dissociation of gas-phase CuCl(NH$_{3}$) on electron capture into neutral Cl and a loose fragment complex of overall formula Cu(NH$_{3}$)⁻ by ωB97M-V//ωB97X-D3(BJ) (remark: not checked against measurements) → 0 K thermochemical threshold energy 4.20 eV
gaseous SnClBr, name: bromochlorotin by binary-encounter-Bethe (BEB) theory on G0W0 levels//ωB97X-D3(BJ) (remark: not checked against measurements) → σ$_{ion}$ (total, electron impact, 10 eV) 0.0118 Å², σ$_{ion}$ (total, electron impact, 12 eV) 0.773 Å², σ$_{ion}$ (total, electron impact, 15 eV) 3.05 Å², σ$_{ion}$ (total, electron impact, 20 eV) 6.29 Å², σ$_{ion}$ (total, electron impact, 30 eV) 10.0 Å², σ$_{ion}$ (total, electron impact, 50 eV) 12.2 Å²
beta-Si3N4 (space group P63/m), C on N's site next to Mg on Si's site, charge 0, spin 1/2, on the N site with 3 Si at a mean 1.73 Å, about C1 symmetry, nucleus: Si with 4 N at 1.71 to 1.89 Å, 2.68 Å from the atom with the most spin by DD-PBE0 on HSE06 geometries → local spin population from Voronoi analysis 0.010 electrons
breaking of the silicon–oxygen bond of Si(OSiH$_{3}$)(OH)F-OSiH$_{3}$, a cluster mimicking SiO$_{2}$, by the F⁻ anion with the NH$_{4}$⁺ cation in water, 3 further explicit waters, etchant at 1 mol/L, its parts already together, associative path by r²SCAN-D4/SMD//B3LYP-D4 (remark: this method missed its lab check; in ωB97M-V/SMD it lies below a neighboring minimum, so is no barrier from that side) → activation free energy from the separated reactants to the first transition state (Si–F bond formation) at 25 °C 14.5 kJ/mol, free energy at 25 °C of the second activated complex (2 hydrogen transfers) relative to the sum of the individual reactant free energies 45.8 kJ/mol
hydroxylated m-HfO$_{2}$(-111) with 2.3 terminal OH, 2.3 bridging OH and 2.3 H$_{2}$O per nm², S atom (bonded to H and C, and to Hf of the surface) of intact adsorbed EtSH, coverage 0.76 per nm² by r²SCAN+rVV10 → length of the S–H bond 1.35 Å, length of the S–C bond 1.83 Å, S(adsorbate)-Hf(surface) bond distance 2.87 Å, height above the topmost non-hydrogen atom of the adsorbate-free surface 0.9 Å
rutile tin dioxide, Ga$_\text{Sn}$ defect, net spin 1 μB at charge 0 and 0 μB at charge -1 by r²SCAN (remark: this method missed its lab check) → transition level ε(0/-) measured from the VBM 0.14 eV, transition level ε(0/-) measured down from the CBM 1.63 eV
the gas-phase dissociative electron attachment e⁻ + PtCl2(cod) → PtCl(cod) + Cl⁻, cod: 1,5-cyclooctadiene by PBE0-D3(BJ)//ωB97X-D3(BJ) (remark: not checked against measurements) → 0 K thermochemical threshold energy 0.15 eV
copper (space group #225), Co_Cu + H_i defect complex, 108-site supercell, 1.63 Å apart, sharing 3 host neighbours, H beside 3 Cu by r²SCAN (remark: the functionals find different magnetic states; a lower filling of the d orbitals may be missing) → Co magnetic moment 1.77 μB, H magnetic moment 0.00 μB